LAK run on La2Pd4AsP3 (space group Amm2) (remark: doubtful: it includes the strain energy of another functional's geometry) finished: mixing energy relative to LaPd2As2 and LaPd2P2 in the I4/mmm structure = 5.222 meV/atom